{"formula": "amorphous oxide with a metal composition of In:Ga:Zn = 1:1:2", "case": "O atom (bonded to 1 In, 1 Ga and 2 Zn; 3.99 Å from the defect) at interstitial H (charge -1; as H on metal; nearest metals Zn at 1.6 Å, Ga at 1.8 Å, Zn at 2.9 Å, Ga at 3.0 Å and Ga at 3.3 Å)", "xc": "r2SCAN meta-GGA", "remark": "such values missed their lab check; a learned potential made the glass; usually not the lowest form at this charge; includes a lasting rearrangement of the glass", "quadrupole coupling C_Q of ¹⁷O [MHz]": 3.19, "field-gradient asymmetry η": 0.32}
{"formula": "non-crystalline Ga-Zn oxide of metal composition Ga:Zn = 2:1", "case": "O atom (bonded to 2 Ga and 1 Zn; 3.14 Å from the defect) at an O vacancy with one H 2.0 Å away (charge -1; as H on metal; the missing O was bonded to 2 Ga and 2 Zn; the metals nearest to the vacant site are Ga at 1.5 Å, Zn at 1.6 Å, Ga at 2.0 Å, Zn at 2.7 Å and Zn at 2.8 Å)", "xc": "r2SCAN meta-GGA", "remark": "such values missed their lab check; a learned potential made the glass; metals trap two of the electrons", "quadrupole coupling C_Q of ¹⁷O [MHz]": 3.53, "field-gradient asymmetry η": 0.74}
{"formula": "non-crystalline In-Ga oxide of metal composition In:Ga = 1:2", "case": "O atom (bonded to 2 In and 1 Ga; 3.88 Å from the defect) at interstitial H (charge +1; as a hydroxyl; nearest metals Ga at 2.4 Å, In at 2.8 Å, Ga at 2.8 Å, In at 3.0 Å and Ga at 3.1 Å)", "xc": "r2SCAN meta-GGA", "remark": "such values missed their lab check; a learned potential made the glass", "quadrupole coupling C_Q of ¹⁷O [MHz]": 5.65, "field-gradient asymmetry η": 0.40}
{"formula": "amorphous Ga-Zn oxide (Ga:Zn = 1:2)", "case": "O atom (bonded to 4 Zn; 2.90 Å from the defect) at an O vacancy with one H 2.6 Å away (charge -1; as H on metal; the missing O was bonded to 4 Zn; the metals nearest to the vacant site are Zn at 1.5 Å, Zn at 1.6 Å, Zn at 1.8 Å, Zn at 2.1 Å and Zn at 3.5 Å)", "xc": "LAK on r2SCAN geometries", "remark": "such values missed their lab check; a learned potential made the glass; metals trap two of the electrons, and in HSE06 such forms are almost never as stable as charge +1", "quadrupole coupling C_Q of ¹⁷O [MHz]": 1.75}
{"formula": "amorphous oxide with a metal composition of In:Ga:Zn = 3:1:1", "case": "O atom (bonded to 2 In and 1 Zn; 3.02 Å from the defect) at an O vacancy with one H 3.9 Å away (charge -1; as H on metal; the missing O was bonded to 2 In and 1 Zn; the metals nearest to the vacant site are Ga at 1.1 Å, Zn at 1.8 Å, Zn at 2.0 Å, In at 3.3 Å and Zn at 3.4 Å)", "xc": "LAK on r2SCAN geometries", "remark": "such values missed their lab check; a learned potential made the glass; it may ionize in a larger cell; metals trap two of the electrons, and in HSE06 such forms are almost never as stable as charge +1; the sign means little, as η is near 1", "quadrupole coupling C_Q of ¹⁷O [MHz]": -4.53}
{"formula": "non-crystalline In-Zn oxide of metal composition In:Zn = 5:1", "case": "O atom (bonded to 4 In at 2.13 to 2.30 Å), defect-free, quenched sample 5", "xc": "r2SCAN with semicore states", "remark": "such values missed their lab check; a learned potential made the glass", "quadrupole coupling C_Q of ¹⁷O [MHz]": -1.50}
{"formula": "amorphous oxide with a metal composition of In:Ga:Zn = 1:4:1", "case": "O atom (bonded to 1 In and 2 Ga; 3.05 Å from the defect) at an O vacancy (charge +2; the missing O was bonded to 1 In, 1 Ga and 1 Zn; nearest metals Zn at 2.2 Å, In at 2.4 Å, Ga at 2.7 Å, Ga at 3.2 Å and Ga at 3.8 Å)", "xc": "r2SCAN meta-GGA", "remark": "such values missed their lab check; a learned potential made the glass", "quadrupole coupling C_Q of ¹⁷O [MHz]": 4.97, "field-gradient asymmetry η": 0.42}
{"formula": "non-crystalline In-Ga oxide of metal composition In:Ga = 2:1", "case": "O atom (bonded to 3 In and 1 Ga; 3.40 Å from the defect) at interstitial H (charge +1; as a hydroxyl; nearest metals Ga at 2.4 Å, In at 2.6 Å, Ga at 2.9 Å, In at 2.9 Å and In at 3.1 Å)", "xc": "HSE06 on r2SCAN geometries", "remark": "such values missed their lab check; a learned potential made the glass", "quadrupole coupling C_Q of ¹⁷O [MHz]": -0.95}
{"formula": "non-crystalline Ga-Zn oxide of metal composition Ga:Zn = 1:1", "case": "O atom (bonded to 3 Ga; 3.29 Å from the defect) at interstitial H (charge -1; as a hydroxyl; nearest metals Zn at 2.4 Å, Ga at 2.4 Å, Zn at 2.4 Å, Zn at 2.6 Å and Ga at 3.2 Å)", "xc": "r2SCAN meta-GGA", "remark": "such values missed their lab check; a learned potential made the glass; metals trap two of the electrons; includes a lasting rearrangement of the glass", "quadrupole coupling C_Q of ¹⁷O [MHz]": 5.04, "field-gradient asymmetry η": 0.28}
{"formula": "amorphous oxide with a metal composition of In:Ga:Zn = 2:1:3", "case": "O atom (bonded to 2 In and 2 Zn; 3.53 Å from the defect) at an O vacancy holding two H (charge +2; as one H on metal and a hydroxyl; the missing O was bonded to 3 In and 1 Zn; nearest metals In at 2.1 Å, In at 2.1 Å, Zn at 2.5 Å, In at 2.6 Å and Zn at 3.2 Å)", "xc": "LAK on r2SCAN geometries", "remark": "such values missed their lab check; a learned potential made the glass", "quadrupole coupling C_Q of ¹⁷O [MHz]": 3.18}
{"formula": "non-crystalline In-Zn oxide of metal composition In:Zn = 2:1", "case": "O atom (bonded to 2 In and 2 Zn at 1.97 to 2.23 Å), defect-free, quenched sample 7", "xc": "r2SCAN with semicore states", "remark": "such values missed their lab check; a learned potential made the glass", "quadrupole coupling C_Q of ¹⁷O [MHz]": 2.36}
{"formula": "amorphous In-Ga-Zn oxide (In:Ga:Zn = 1:3:2)", "case": "O atom (bonded to 1 In and 3 Zn; 3.20 Å from the defect) at an O vacancy with one H 3.9 Å away (charge -1; as H on metal; the missing O was bonded to 1 Ga and 3 Zn; the metals nearest to the vacant site are Ga at 1.6 Å, Zn at 1.6 Å, Ga at 2.0 Å, Ga at 3.2 Å and Ga at 3.3 Å)", "xc": "LAK on r2SCAN geometries", "remark": "such values missed their lab check; a learned potential made the glass; it may ionize in a larger cell; metals trap two of the electrons, and in HSE06 such forms are almost never as stable as charge +1", "quadrupole coupling C_Q of ¹⁷O [MHz]": -1.67}
{"formula": "non-crystalline In-Zn oxide of metal composition In:Zn = 1:1", "case": "O atom (bonded to 3 In and 1 Zn; 3.93 Å from the defect) at interstitial H (charge -1; as H on metal; nearest metals In at 1.8 Å, In at 1.9 Å, Zn at 2.9 Å, Zn at 3.0 Å and Zn at 3.2 Å)", "xc": "r2SCAN meta-GGA", "remark": "such values missed their lab check; a learned potential made the glass; usually not the lowest form at this charge", "quadrupole coupling C_Q of ¹⁷O [MHz]": 1.35, "field-gradient asymmetry η": 0.25}
{"formula": "non-crystalline In-Zn oxide of metal composition In:Zn = 1:5", "case": "O atom (bonded to 4 Zn; 3.71 Å from the defect) at interstitial H (charge -1; as a hydroxyl; nearest metals Zn at 2.2 Å, Zn at 2.3 Å, Zn at 2.4 Å, Zn at 2.4 Å and Zn at 2.5 Å)", "xc": "r2SCAN meta-GGA", "remark": "such values missed their lab check; a learned potential made the glass; metals trap two of the electrons, and in HSE06 such forms are almost never as stable as charge +1; includes a lasting rearrangement of the glass", "quadrupole coupling C_Q of ¹⁷O [MHz]": 1.85, "field-gradient asymmetry η": 0.55}
{"formula": "non-crystalline In-Ga oxide of metal composition In:Ga = 1:1", "case": "O atom (bonded to 2 In and 1 Ga; 3.40 Å from the defect) at interstitial H (charge +1; as a hydroxyl; nearest metals In at 2.7 Å, In at 2.7 Å, In at 2.8 Å, Ga at 3.0 Å and Ga at 3.4 Å)", "xc": "r2SCAN meta-GGA", "remark": "such values missed their lab check; a learned potential made the glass", "quadrupole coupling C_Q of ¹⁷O [MHz]": 5.63, "field-gradient asymmetry η": 0.68}
{"formula": "In₂O₃ in the amorphous state", "case": "O atom (bonded to 3 In; 2.72 Å from the defect) at an O vacancy holding two H (charge 0; as two H on metals; the missing O was bonded to 4 In; nearest metals In at 2.0 Å, In at 2.2 Å, In at 2.3 Å, In at 2.4 Å and In at 3.3 Å)", "xc": "r2SCAN meta-GGA", "remark": "such values missed their lab check; a learned potential made the glass", "quadrupole coupling C_Q of ¹⁷O [MHz]": 5.39, "field-gradient asymmetry η": 0.39}